First-principles data

Within r²SCAN, La3Cu3Bi4 [I-43d, cubic] is found to have an atomic volume of 26 Å³ per atom.
Within r²SCAN, ordered In0.2Al0.8P0.8Sb0.2 [R3m, rhombohedral] (ε_biax = +1% in the (0001) plane) is found to have an atomic volume of 23 Å³ per atom.